{"compound": "BN4Sc3", "space_group": "P2_1/m", "method": "PBEsol", "average volume per atom [Å^3/atom]": 11.2}
{"compound": "AsFeO6SnSr", "space_group": "R3", "method": "PBE", "maximum atom-resolved spin moment [μ_B]": 3.938}
{"compound": "LiMnO2", "space_group": "Pmmn", "method": "HSE06", "magnetic moment [Bohr magnetons per atom]": 0.00}
{"compound": "Co5Cr4Na3O16", "space_group": "P1", "method": "PBE+U", "maximum atom-resolved spin moment [μ_B]": 2.970}
{"compound": "Cu3Au-type InLa3", "system": "+1% biaxial strain in the (110) plane", "method": "MACE-MPA-0 (machine-learned potential)", "lowest zone-centre optic mode frequency (negative when imaginary) [1/cm]": 38.67}
{"compound": "C2MgY2", "space_group": "P-6m2", "method": "PET-OMat-S (machine-learned potential)", "average volume per atom [Å^3/atom]": 18.5}
{"compound": "CoNiSi4", "space_group": "Imma", "method": "SevenNet-0 (machine-learned potential)", "average volume per atom [Å^3/atom]": 13.1}
{"compound": "PdNi", "space_group": "R-3m", "system": "-1% biaxial strain in the (0001) plane", "method": "PBEsol", "strain perpendicular to the (0001) plane [%]": 0.750}
{"compound": "CsK3", "space_group": "Fm-3m", "method": "PW91", "average volume per atom [Å^3/atom]": 81.4}
{"compound": "Ba2O6SnZr", "space_group": "P4/mmm", "system": "+3% uniaxial strain along [001]", "method": "PET-MAD-S 1.6 (machine-learned potential)", "average volume per atom [Å^3/atom]": 14.8}
{"compound": "WMo3Se8", "space_group": "Pmm2", "system": "-0.75% biaxial strain in the (010) plane", "method": "optB88-vdW", "harmonic mean of the directional hole effective masses [mₑ]": 1.016, "strain energy [meV/atom]": 1.587, "mean biaxial stress (tension positive) [GPa]": -1.575}
{"compound": "half-Heusler NiSiTi", "method": "rev-vdW-DF2", "computed energy band gap [eV]": 0.76}
{"compound": "Pb4S7SeZn4", "space_group": "Cm", "method": "LDA", "average volume per atom [Å^3/atom]": 22.8}
{"compound": "Ga3Pb", "space_group": "Pm-3m", "method": "r²SCAN", "remark": "doubtful", "average DOS within approximately ±0.2 eV of the Fermi level [states/eV per atom]": 0.330, "average v_F [10⁵ m/s]": 13.78}
{"compound": "Pt2AgZn", "space_group": "Pmmm", "method": "PET-MAD-S 1.6 (machine-learned potential)", "average volume per atom [Å^3/atom]": 15.4}
{"compound": "TiWAl2Ni2", "space_group": "Imm2", "method": "MACE-MPA-0 (machine-learned potential)", "isotropic shear modulus μ (Hill approximation) [GPa]": 99.40, "Hill-averaged Young's modulus [GPa]": 256.5}
{"compound": "ordered Si0.5Sn0.5", "space_group": "Imm2", "method": "B3LYP", "computed minimum direct energy gap [eV]": 0.723}
{"compound": "ClINi", "system": "freestanding sheet", "method": "PBE", "remark": "doubtful", "conduction band minimum below the vacuum level [eV]": 4.42}
{"compound": "MoS8Ta2W", "space_group": "Cm", "system": "+2.4% biaxial strain in the (001) plane", "method": "r2SCAN+D3(BJ)", "average DOS within approximately ±0.4 eV of the Fermi level [states/eV per atom]": 0.369, "strain energy [meV/atom]": 8.339, "mean biaxial stress (tension positive) [GPa]": 2.809}
{"compound": "AsB2N", "space_group": "P-4m2", "system": "+0.5% biaxial strain in the (110) plane", "method": "r²SCAN", "lowest zone-centre optic mode frequency (negative when imaginary) [1/cm]": 321.5}
{"compound": "PbGe9", "space_group": "C2", "method": "PBEsol", "average Ge-site bond length (first coordination sphere) [Å]": 2.805}
{"compound": "W3MoS7Se", "space_group": "P3m1", "method": "optB88-vdW", "average volume per atom [Å^3/atom]": 18.8}
{"compound": "Sn2SiGeO8", "space_group": "Immm", "system": "-1.5% biaxial strain in the (001) plane", "method": "PBEsol", "distance from oxygen to the furthest atom in its first coordination sphere [Å]": 2.086, "strain perpendicular to the (001) plane [%]": 0.391}
{"compound": "hexagonal close-packed rhenium", "system": "at 10 GPa", "method": "TPSS", "average DOS within approximately ±0.2 eV of the Fermi level [states/eV per atom]": 0.818, "average v_F [10⁵ m/s]": 5.649}